Calculations on rhombohedral Sb2Te3 (space group R-3m) (start: HSE06) with G0W0@HSE06 with spin-orbit coupling yield a classification margin from one-shot GW of 0.25 eV and a signed inversion gap at the G0W0 level (negative when bands are inverted) of -0.25 eV.
With G0W0's levels and their symmetry (from r2SCAN, with HSE06's spin-orbit coupling), we obtain for cubic Li2CdGe (space group F-43m) (start: r²SCAN) a classification margin from one-shot GW of 0.20 eV and a signed inversion gap at the G0W0 level (negative when bands are inverted) of 0.20 eV.
Calculations on hexagonal SrGa2Sb2 (space group P6_3/mmc) (start: HSE06) with G0W0@HSE06 with spin-orbit coupling yield a classification margin from one-shot GW of 0.52 eV, a signed inversion gap at the G0W0 level (negative when bands are inverted) of 0.52 eV and a lasting inversion energy E_inv at the G_0W_0 level of 0.52 eV.
With G0W0@HSE06 with spin-orbit coupling, we obtain for tetragonal CdIn2SnBi4 (space group I-42m) (start: HSE06) a classification margin from one-shot GW of 0.04 eV.
Calculations on tetragonal HgIn2SnAs4 (space group I-42m) (start: HSE06) with G0W0@HSE06 with spin-orbit coupling yield a classification margin from one-shot GW of 0.06 eV and a signed inversion gap at the G0W0 level (negative when bands are inverted) of -0.22 eV.
Calculations on monoclinic SrSbAs2 (space group C2/m) (start: HSE06) with G0W0@HSE06 with spin-orbit coupling yield a classification margin from one-shot GW of 0.31 eV, a signed inversion gap at the G0W0 level (negative when bands are inverted) of -0.31 eV and a lasting inversion energy E_inv at the G_0W_0 level of -0.31 eV.
Calculations on tetragonal AgAs3 (space group I-42d) (start: HSE06) with G0W0@HSE06 with spin-orbit coupling yield a classification margin from one-shot GW of 0.52 eV, a signed inversion gap at the G0W0 level (negative when bands are inverted) of -0.62 eV and a lasting inversion energy E_inv at the G_0W_0 level of -0.52 eV.
With G0W0@HSE06 with spin-orbit coupling, we obtain for SrCaAu2As2 (space group P-6m2) a classification margin from one-shot GW of 0.16 eV.
With G0W0@HSE06 with spin-orbit coupling, we obtain for Bi6Po2Te4Se3 (space group C2/m) (start: HSE06) a classification margin from one-shot GW of 0.48 eV, a signed inversion gap at the G0W0 level (negative when bands are inverted) of -0.48 eV and a lasting inversion energy E_inv at the G_0W_0 level of -0.48 eV.
Calculations on rhombohedral BaIn2BiSb (space group R-3m) (start: HSE06) with G0W0@HSE06 with spin-orbit coupling yield a classification margin from one-shot GW of 0.69 eV, a signed inversion gap at the G0W0 level (negative when bands are inverted) of -0.90 eV and a lasting inversion energy E_inv at the G_0W_0 level of -0.69 eV.
Calculations on rhombohedral Hg2Se (space group R-3m) (start: HSE06) with G0W0@HSE06 with spin-orbit coupling yield a classification margin from one-shot GW of 0.25 eV.
Calculations on orthorhombic ordered HgTe0.5Se0.5 (space group Cmmm) (start: HSE06) with G0W0@HSE06 with spin-orbit coupling yield a classification margin from one-shot GW of 0.23 eV, a signed inversion gap at the G0W0 level (negative when bands are inverted) of -0.23 eV and a lasting inversion energy E_inv at the G_0W_0 level of -0.23 eV.
With G0W0@HSE06 with spin-orbit coupling, we obtain for Bi4As2Te3 (space group P-3m1) (start: HSE06) a classification margin from one-shot GW of 0.22 eV, a signed inversion gap at the G0W0 level (negative when bands are inverted) of -0.22 eV and a lasting inversion energy E_inv at the G_0W_0 level of -0.22 eV.
With G0W0@HSE06 with spin-orbit coupling, we obtain for SrHgSn (space group P63mc) (start: HSE06) a classification margin from one-shot GW of 1.18 eV, a signed inversion gap at the G0W0 level (negative when bands are inverted) of -1.18 eV and a lasting inversion energy E_inv at the G_0W_0 level of -1.18 eV.
Calculations on trigonal ZnInSbTe (space group P3m1) (start: HSE06) with G0W0@HSE06 with spin-orbit coupling yield a classification margin from one-shot GW of 0.35 eV, a signed inversion gap at the G0W0 level (negative when bands are inverted) of -0.35 eV and a lasting inversion energy E_inv at the G_0W_0 level of -0.35 eV.
Calculations on NaCaCd2GeBi (space group P21/m) (start: HSE06) with G0W0@HSE06 with spin-orbit coupling yield a classification margin from one-shot GW of 0.16 eV, a signed inversion gap at the G0W0 level (negative when bands are inverted) of -0.20 eV and a lasting inversion energy E_inv at the G_0W_0 level of -0.16 eV.
With G0W0@HSE06 with spin-orbit coupling, we obtain for orthorhombic ordered Hf0.5Zr0.5Se (space group Pmmn) (start: HSE06) a classification margin from one-shot GW of 0.58 eV, a signed inversion gap at the G0W0 level (negative when bands are inverted) of -0.58 eV and a lasting inversion energy E_inv at the G_0W_0 level of -0.58 eV.
With G0W0@HSE06 with spin-orbit coupling, we obtain for rhombohedral SrSn2As2 (space group R-3m) (start: HSE06) a classification margin from one-shot GW of 0.08 eV, a signed inversion gap at the G0W0 level (negative when bands are inverted) of 0.08 eV and a lasting inversion energy E_inv at the G_0W_0 level of 0.08 eV.
With G0W0@HSE06 with spin-orbit coupling, we obtain for monoclinic Sn2Ge (space group C2/m) (start: HSE06) a classification margin from one-shot GW of 0.70 eV, a signed inversion gap at the G0W0 level (negative when bands are inverted) of -0.70 eV and a lasting inversion energy E_inv at the G_0W_0 level of -0.70 eV.
Calculations on trigonal Bi2Se (space group P-3m1) (start: HSE06) with G0W0@HSE06 with spin-orbit coupling yield a classification margin from one-shot GW of 0.16 eV.
With G0W0@HSE06 with spin-orbit coupling, we obtain for trigonal Bi2Ge2Te2Se3 (space group P-3m1) (start: HSE06) a classification margin from one-shot GW of 0.10 eV and a signed inversion gap at the G0W0 level (negative when bands are inverted) of 0.10 eV.
With G0W0@HSE06 with spin-orbit coupling, we obtain for cubic MgPdTe (space group F-43m) (start: HSE06) a classification margin from one-shot GW of 0.59 eV, a signed inversion gap at the G0W0 level (negative when bands are inverted) of -1.43 eV and a lasting inversion energy E_inv at the G_0W_0 level of -0.59 eV.
Calculations on orthorhombic LiHgAs (space group Pnma) (start: HSE06) with G0W0@HSE06 with spin-orbit coupling yield a classification margin from one-shot GW of 0.21 eV, a signed inversion gap at the G0W0 level (negative when bands are inverted) of 0.21 eV and a lasting inversion energy E_inv at the G_0W_0 level of 0.21 eV.
Calculations on orthorhombic ordered Ba0.5Sr0.5AuAs (space group Pnnm) (start: HSE06) with G0W0@HSE06 with spin-orbit coupling yield a classification margin from one-shot GW of 0.69 eV, a signed inversion gap at the G0W0 level (negative when bands are inverted) of -0.83 eV and a lasting inversion energy E_inv at the G_0W_0 level of -0.69 eV.